compound; symmetry; case; theory; result
Li15Au17(110) surface; Fm-3m; slab: large; r²SCAN; "H adsorption energy (r2SCAN) -0.13 eV; S adsorption energy (r2SCAN) -1.37 eV; E_ads(H) − E_ads(S) (r2SCAN) 1.24 eV"
Rh2In2Sn(01-11) surface; P-3m1; -; r²SCAN; "H adsorption energy (r2SCAN) -0.28 eV; S adsorption energy (r2SCAN) -0.80 eV; E_ads(H) − E_ads(S) (r2SCAN) 0.52 eV"
Ta3Au2N2(0001) surface; P63/mmc; slab: large; r²SCAN; H adsorption energy (r2SCAN) -0.24 eV
Ni9Pd2B10; Pm-3m; (100) surface; r²SCAN; "H adsorption energy (r2SCAN) -0.55 eV; S adsorption energy (r2SCAN) -2.47 eV; E_ads(H) − E_ads(S) (r2SCAN) 1.93 eV"
Ta2NbAu2(001) surface; I4/mmm; slab: large; r²SCAN; "H adsorption energy (r2SCAN) -0.11 eV; Cl adsorption energy (r2SCAN) -1.33 eV; E_ads(H) − E_ads(Cl) (r2SCAN) 1.22 eV"
Au3GeTe4(001) surface; I-42m; slab: large; r²SCAN; "H adsorption energy (r2SCAN) 0.35 eV; ΔE_OOH* (r2SCAN) 4.28 eV; r2SCAN adsorption energy of H relative to that of OOH -3.93 eV"
Co3ZnN(100) surface; Pm-3m; -; r²SCAN; H adsorption energy (r2SCAN) -0.54 eV
Nb5Se4(110) surface; I4/m; slab: large; r²SCAN; H adsorption energy (r2SCAN) 0.16 eV
Rb2Cu5Te5(010) surface; Cmcm; slab: large; r²SCAN; H adsorption energy (r2SCAN) 0.63 eV
Ba2IrCu(0001) surface; R3m; -; r²SCAN; "H adsorption energy (r2SCAN) -0.48 eV; ΔE_CO* (r2SCAN) -0.58 eV; r2SCAN adsorption energy of H relative to that of CO 0.10 eV"
Ni12Zn9Sn2Ge(001) surface; Pmm2; -; r²SCAN; "H adsorption energy (r2SCAN) -0.62 eV; O adsorption energy (r2SCAN) 0.39 eV; E_ads(H) − E_ads(O) (r2SCAN) -1.01 eV"
Mg2RuIrSi2(001) surface; P-4m2; slab: large; r²SCAN; "H adsorption energy (r2SCAN) -0.29 eV; ΔE_CO* (r2SCAN) -1.13 eV; r2SCAN adsorption energy of H relative to that of CO 0.84 eV"